Calculated properties

Compound  Space group  Theory  net magnetization [Bohr magnetons per atom]
hexagonal LiRaAs  P63/mmc  r²SCAN+rVV10  0.00
orthorhombic Na5BiUO8  Pmmm  DFT-r2SCAN  0.00
rhombohedral NaZn4Sb3  R-3m  DFT-r2SCAN  0.00
Cd(OH)Br  P63mc  r²SCAN+D4  0.00
trigonal RbAlGe2O6  P-31m  r²SCAN+rVV10  0.00
orthorhombic CoPtO3  Fddd  r²SCAN+U  0.00
padmaite (BiPdSe)  -  DFT-r2SCAN  0.00
rhombohedral VMoC2  R-3m  DFT-r2SCAN  0.00
hexagonal Mg2TaB4  P6/mmm  DFT-r2SCAN  0.00
RbCr5Te6Se2  C2/m  DFT-r2SCAN  1.07
LiMgFeF6  P42nm  r²SCAN+U  0.00
CsGaB2O5  C2  r²SCAN+rVV10  0.00